First-principles data

Ga$_8$P$_5$N$_3$ [I-4m2] | WC (remark: doubtful: it includes the strain energy of another functional's geometry) | ΔE$_{mix}$ vs. F-43m GaN and F-43m GaP: 207.2 meV/atom